We ran DFT-PBE on the (100) surface of Mo3B2 (P4/mbm) (6.0 Å film) and found that its E$_{surf}$ is 3.05 J/m².
We ran revPBE on Li3TlSe3 (Pm-3m) and found that its ω$_{max}$(Γ) of the simulation cell is 214.5 cm^-1.
We ran DFT (LDA) on a (11-20)-oriented surface of trigonal Ga$_{2}$AlN$_{3}$ (P3m1) (slab thickness = 9.5 Å) and found that its VBM depth below vacuum is 5.95 eV.
We ran DFT-PBEsol on substitutional Ru on the Nb site in R-niobium pentoxide (12.5% Ru substitution) and found that its total spin moment per cell is 3 μB and its max. atomic spin moment m$_{s}$ is 1.187 μB.
We ran DFT-PBEsol on Sn2SeS3 (P-3m1) (remark: doubtful: it includes the strain energy of another functional's geometry) and found that its ΔE$_{f}$ is -0.43 eV per atom.
We ran MEAM (force field) on a (110)-oriented surface of L10 NiPt (P4/mmm) (slab thickness = 11.5 Å) and found that its E$_{surf}$ is 2.18 J/m².
When the (110) surface of MoGeSi (I4mm) (6.9 Å film) is calculated with DFT-PBE (remark: doubtful: it includes the strain energy of another functional's geometry), the E$_{surf}$ is 1.88 J/m².
When a neutral O vacancy defect (site 7 of 7) in triclinic CaFeP$_{2}$O$_{7}$ (P-1) (44-atom simulation cell) is calculated with DFT-r2SCAN, the total spin moment per cell is 16 μB and the max. atomic spin moment m$_{s}$ is 3.531 μB.
We ran DFT-PBE on As substituting for Se in a sheet of WSe2 (1 in 24) (remark: doubtful: the k-mesh, or the interpolation on it, may be too coarse) and found that its electron work function is 5.14 eV.
We ran PET-OMAD-S (machine-learned potential) on neutral B at an interstitial site in tetragonal palladium (I4/mmm) (27-atom supercell at +1% equibiaxial strain parallel to (001), pure elements as reservoirs) and found that its energy of formation is -1.02 eV.
Experiment gives GaP0.75As0.25 (alloy, F-43m) a band gap of 2.12 eV (300 K, indirect, single-crystal epitaxial film, optical measurement). We ran HSE06@PBE on Ga4P3As (Cm) and found that its calculated energy band gap is 2.16 eV.
We ran rVV10 on Al substituting for Ge (site 1 of 2) in ScGe2SbTe5 (P3m1) (1 in 8) (remark: doubtful: the moment doesn't fit the electron count, so bands are partly filled on this k-mesh) and found that its total spin moment per cell is 0.544 μB and its max. atomic spin moment m$_{s}$ is 0.085 μB.